Calculated properties

r2SCAN predicts that AgCuHgSiS4 [I-4] has a ΔEf of -0.47 eV atom⁻¹.
SevenNet-l3i5 (machine-learned potential) gives Ta2PtAl3 [P6_3/mmc, #194] a ΔEf of -0.59 eV atom⁻¹.
PBEsol gives MnSiAl [P4_2/mmc, #131] a ΔEf of -0.27 eV atom⁻¹.
r2SCAN gives BeCd3STe3 [R3m, #160] a ΔEf of -0.53 eV atom⁻¹.
LDA predicts that LaIrSiN [P4/nmm, #129] has a ΔEf of -1.41 eV atom⁻¹.
PBEsol gives MgCd3S2TeSe [Cm, #8] a ΔEf of -0.70 eV atom⁻¹.
MACE-MPA-0 (machine-learned potential) gives Zr2NbVN4 [P3m1, #156] a ΔEf of -1.31 eV atom⁻¹.
r2SCAN predicts that AlPOTe3 [P1] has a ΔEf of -0.65 eV atom⁻¹.
optB88-vdW gives WMoRh6 [P-6m2, #187] (remark: doubtful: it includes the strain energy of another functional's geometry) a ΔEf of -0.26 eV atom⁻¹.
PBEsol predicts that YVB4 [P6/mmm] has a ΔEf of -0.74 eV atom⁻¹.
HSE06 predicts that Pd2Au [I4/mmm, #139] has a ΔEf of -0.07 eV atom⁻¹.
PBEsol predicts that Ge4SnSi2C [Pm, #6] has a ΔEf of 0.38 eV atom⁻¹.